DFT results

We ran r2SCAN meta-GGA on HgBeS2 in I-42d and found that its peak electromechanical coupling k² of the shear thickness mode is 2.5 %, its maximum effective transverse piezoelectric coefficient e$_{31}$,f is 0.36 C/m2 and its largest piezoelectric energy harvesting (PEH) figure of merit is 1.1 GPa.
When gamma-CuBr is calculated with r2SCAN meta-GGA, the peak electromechanical coupling k² of the shear thickness mode is 6.6 %, the maximum effective transverse piezoelectric coefficient e$_{31}$,f is 0.33 C/m2 and the largest piezoelectric energy harvesting (PEH) figure of merit is 1.7 GPa.
We ran r2SCAN and HSE06 on SrPtIrO6 in P312 and found that its peak electromechanical coupling k² of the shear thickness mode is 0.9 %, its maximum effective transverse piezoelectric coefficient e$_{31}$,f is 0.34 C/m2 and its largest piezoelectric energy harvesting (PEH) figure of merit is 0.91 GPa.
When LuGaO3 in P63cm is calculated with r2SCAN meta-GGA, the peak electromechanical coupling k² of the shear thickness mode is 0.1 %, the maximum effective transverse piezoelectric coefficient e$_{31}$,f is 0.12 C/m2 and the largest piezoelectric energy harvesting (PEH) figure of merit is 0.1 GPa.
When BaMg2Al2N4 in Cm is calculated with r2SCAN meta-GGA, the peak electromechanical coupling k² of the shear thickness mode is 0.3 %, the maximum effective transverse piezoelectric coefficient e$_{31}$,f is 0.18 C/m2 and the largest piezoelectric energy harvesting (PEH) figure of merit is 0.25 GPa.
When CuBS2 in I-42d is calculated with r2SCAN meta-GGA, the peak electromechanical coupling k² of the shear thickness mode is 0.2 %, the maximum effective transverse piezoelectric coefficient e$_{31}$,f is 0.19 C/m2 and the largest piezoelectric energy harvesting (PEH) figure of merit is 0.4 GPa.
When trigonal RhSeF in P3m1, No. 156 is calculated with r2SCAN+rVV10 and r2SCAN, the peak electromechanical coupling k² of the shear thickness mode is 1.2 %, the maximum effective transverse piezoelectric coefficient e$_{31}$,f is 0.47 C/m2 and the largest piezoelectric energy harvesting (PEH) figure of merit is 2.6 GPa.
When rhombohedral ordered Ba$_{0.5}$Sr$_{0.5}$Se$_{0.5}$S$_{0.5}$ in R3m, No. 160 is calculated with r2SCAN+rVV10 and r2SCAN, the peak electromechanical coupling k² of the shear thickness mode is 0.0 %, the maximum effective transverse piezoelectric coefficient e$_{31}$,f is 0.04 C/m2 and the largest piezoelectric energy harvesting (PEH) figure of merit is 0.01 GPa.
When hexagonal CaZnOSe in P6$_{3}$mc, No. 186 is calculated with r2SCAN meta-GGA, the peak electromechanical coupling k² of the shear thickness mode is 8.4 %, the maximum effective transverse piezoelectric coefficient e$_{31}$,f is 0.76 C/m2 and the largest piezoelectric energy harvesting (PEH) figure of merit is 5.7 GPa.
We ran r2SCAN meta-GGA on orthorhombic InTaO$_{4}$ in Pnc2, No. 30 and found that its peak electromechanical coupling k² of the shear thickness mode is 19.9 %, its maximum effective transverse piezoelectric coefficient e$_{31}$,f is 1.80 C/m2 and its largest piezoelectric energy harvesting (PEH) figure of merit is 16.0 GPa.
When triclinic FeSc$_{2}$TiO$_{6}$ in P1, No. 1 is calculated with r2SCAN+U and HSE06, the peak electromechanical coupling k² of the shear thickness mode is 2.1 %, the maximum effective transverse piezoelectric coefficient e$_{31}$,f is 0.77 C/m2 and the largest piezoelectric energy harvesting (PEH) figure of merit is 3.2 GPa.
We ran r2SCAN meta-GGA on half-Heusler LuNiBi in F-43m and found that its peak electromechanical coupling k² of the shear thickness mode is 0.6 %, its maximum effective transverse piezoelectric coefficient e$_{31}$,f is 0.29 C/m2 and its largest piezoelectric energy harvesting (PEH) figure of merit is 0.4 GPa.
When orthorhombic Ca$_{2}$MnAs$_{2}$ in Cmc2$_{1}$, No. 36 is calculated with r2SCAN and PBEsol+U, the peak electromechanical coupling k² of the shear thickness mode is 5.1 %, the maximum effective transverse piezoelectric coefficient e$_{31}$,f is 0.62 C/m2 and the largest piezoelectric energy harvesting (PEH) figure of merit is 2.7 GPa.
When tetragonal CuGaI$_{4}$ in I$\bar{4}$, No. 82 is calculated with r2SCAN+rVV10 and r2SCAN, the peak electromechanical coupling k² of the shear thickness mode is 0.3 %, the maximum effective transverse piezoelectric coefficient e$_{31}$,f is 0.07 C/m2 and the largest piezoelectric energy harvesting (PEH) figure of merit is 0.08 GPa.
We ran r2SCAN meta-GGA on orthorhombic ZnP$_{2}$ in Pna2$_{1}$, No. 33 and found that its peak electromechanical coupling k² of the shear thickness mode is 0.0 %, its maximum effective transverse piezoelectric coefficient e$_{31}$,f is 0.07 C/m2 and its largest piezoelectric energy harvesting (PEH) figure of merit is 0 GPa.
We ran r2SCAN+rVV10 and r2SCAN on orthorhombic Rb$_{2}$Se$_{3}$ in Cmc2$_{1}$, No. 36 and found that its peak electromechanical coupling k² of the shear thickness mode is 2.0 %, its maximum effective transverse piezoelectric coefficient e$_{31}$,f is 0.22 C/m2 and its largest piezoelectric energy harvesting (PEH) figure of merit is 0.77 GPa.